{"compound": "SnSi2O6", "space_group": "C222", "method": "r2SCAN+SOC", "volume [Å³ per atom]": 16.1}
{"compound": "Pb3ZnO4", "space_group": "#8", "method": "rev-vdW-DF2", "hole mass (harmonic mean over directions) [m_e]": 0.504}